Computed values

When MoSbBi (I4/mmm, tetragonal) (1 GPa) is calculated with rVV10, the average DOS within approximately ±0.2 eV of the Fermi level is 0.573 states/eV per atom.

We ran optB88-vdW on Co₂Cd₂Ge (P3̄m1, trigonal) and found that its average DOS within approximately ±0.2 eV of the Fermi level is 0.808 states/eV per atom.

When GeSn9 (R3m) (+1.5% biaxial strain in the (0001) plane) is calculated with r²SCAN, the average DOS within approximately ±0.2 eV of the Fermi level is 0.057 states/eV per atom, the strain energy is 4.577 meV per atom and the mean in-plane normal stress in the tension-positive convention is 1.407 GPa.

When L1₂-ordered Pt₃Ag (-0.8% [001] uniaxial strain) is calculated with v2-sregTM (remark: doubtful), the average DOS within approximately ±0.2 eV of the Fermi level is 0.917 states/eV per atom.

We ran r2SCAN+rVV10 on CdAu2Sn (Fm-3m) and found that its average DOS within approximately ±0.2 eV of the Fermi level is 0.355 states/eV per atom and its average electron speed at the Fermi level is 11.71 10⁵ m/s.

When Ba₂Mg₃Ga (R3̄m, rhombohedral) is calculated with HSEsol, the average DOS within approximately ±0.2 eV of the Fermi level is 0.644 states/eV per atom.

When WPtNi (I4mm) is calculated with GGA-PBEsol, the average DOS within approximately ±0.2 eV of the Fermi level is 0.890 states/eV per atom, the average electron speed at the Fermi level is 3.663 10⁵ m/s, the modulus of rigidity (Hill average) is 125.0 GPa, the E_Hill is 326.5 GPa, the c11 is 491.6 GPa and the c12 is 159.9 GPa.

When YPt₃P (P4mm, tetragonal) (-3% (001) biaxial strain, out-of-plane dimension fixed) is calculated with HSE, the average DOS within approximately ±0.2 eV of the Fermi level is 0.285 states/eV per atom, the strain energy is 43.04 meV per atom and the mean in-plane normal stress in the tension-positive convention is -14.33 GPa.

We ran revTPSS on delafossite PdCoO₂ (R3̄m, rhombohedral) and found that its average DOS within approximately ±0.2 eV of the Fermi level is 0.156 states/eV per atom and its average electron speed at the Fermi level is 5.415 10⁵ m/s.

We ran r2SCAN+SOC on Fe4Ni5 (I4/mmm) and found that its average DOS within approximately ±0.2 eV of the Fermi level is 0.889 states/eV per atom, its maximum atom-resolved spin moment is 2.999 μ_B and its maximum absolute site-resolved orbital moment m_orb is 0.050 μ_B.

We ran DFT-LDA on Ta₂GeC (P6₃/mmc, hexagonal) and found that its average DOS within approximately ±0.2 eV of the Fermi level is 0.305 states/eV per atom.

When Ca3In2Al (P4/mmm) is calculated with r²SCAN, the average DOS within approximately ±0.2 eV of the Fermi level is 0.447 states/eV per atom, the ħω_p (directional average) is 5.955 eV, the unscreened plasma energy in the basal plane is 5.989 eV, the intraband plasma energy for polarisation parallel to the c axis is 5.885 eV, the direction-averaged ρλ is 13.13 10⁻¹⁶ Ω m² and the in-plane ρ0 × λ (⊥ c) is 12.96 10⁻¹⁶ Ω m².